Computed values

## model SiOCH: methylated a-SiO₂, 2.8 Si-CH₃ nm⁻², 1.4 OH nm⁻², bis(2,4-dimethylpentadienyl)ruthenium adsorbed on a full inhibitor layer of bis(dimethylamino)dimethylsilane (bound by SiMe2(NMe2)2 + H* → SiC4H12N* + C2H7N; 0.7 per nm²), 1.45 nm² cell
transition-state theory on optB88-vdW//r2SCAN+rVV10 results
remark: not checked against measurements; one patch of a glass that a learned potential made; the slab may have a lower form; with estimated vibrations
Arrhenius activation energy of molecular desorption (250 °C): 0.87 eV
log10 of the rate constant of molecular desorption in s⁻¹ (150 °C): 8.5
log10 of the rate constant of molecular desorption in s⁻¹ (250 °C): 10.5
log10 of the rate constant of molecular desorption in s⁻¹ (350 °C): 11.9

## oxygen interstitial in low-density a-InGaZnO₄ with a density of 5.53 g cm⁻³, at a site where it rests at charge 0 as a peroxide ion, with O bonded to Zn at 1.98 Å, In at 2.17 Å, and O bonded to Ga at 1.99 Å, Zn at 2.05 Å, In at 2.57 Å
HSE06 results
remark: a learned potential made the glass; not checked against measurements, and a related check on crystals missed; a single hole may be bound too weakly; one site in one model
transition level below conduction band (0/-1): 0.36 eV
transition level below conduction band (-1/-2): 1.40 eV
transition level above valence band (0/-1): 2.31 eV
transition level above valence band (-1/-2): 1.27 eV